- Pd3Al in P4/mbm, substitutional silicon impurity at the aluminum site, 1 in 8: SevenNet-l3i5 (machine-learned potential) substitutional energy 0.5 eV
- In8TeS2Se5 in Pm: MACE-MPA-0+D3(BJ) (machine-learned potential) isotropic shear modulus μ (Hill approximation) 13.66 GPa, aggregate Young's modulus Y (VRH) 34.67 GPa, νH 0.269
- Ta2W3S9Se in R3m, neutral vacancy on the tungsten sublattice (site 2 of 3), 45-atom cell: BEEF-vdW electronic density of states near the Fermi level (within about 0.4 eV) 0.306 states/eV per atom
- AgZn2MnS4 in I-42m, substitutional gallium impurity at the zinc site, 1 in 8: DFT (PBEsol) substitutional energy -0.3 eV
- wolframite-type ScTaO4, substitutional ruthenium impurity at the scandium site, 1 in 4: hybrid DFT (HSE06) computed largest spacing between adjacent energy levels near the Fermi level 2.276 eV, computed gap between the highest occupied and lowest unoccupied levels 2.276 eV, total spin magnetic moment of the cell 1 Bohr magnetons, largest atomic spin magnetic moment 0.728 Bohr magnetons
- Ir3Si2 in P-3m1: PET-OMat-S (machine-learned potential) (remark: without LO-TO splitting) highest-frequency Γ mode without LO–TO splitting 381 cm-1
- Cd3SeTe2 in P-4m2, Sb substituting for Te (site 2 of 3), 1 in 8: DFT (r2SCAN) computed largest spacing between adjacent energy levels near the Fermi level 0.738 eV, computed gap between the highest occupied and lowest unoccupied levels 0.000 eV
- Zr5Te6 in P-3m1, substitutional tungsten impurity at the zirconium site (site 2 of 4), 1 in 15: r2SCAN+SOC electronic density of states near the Fermi level (within about 0.4 eV) 0.592 states/eV per atom